Computed values

Calculations on monoclinic FeReF6 [C2/m] with r²SCAN+U yield an energy separation between the spin-up and spin-down valence band maxima of 2.21 eV and an energy separation between the spin-up and spin-down conduction band minima of 0.92 eV.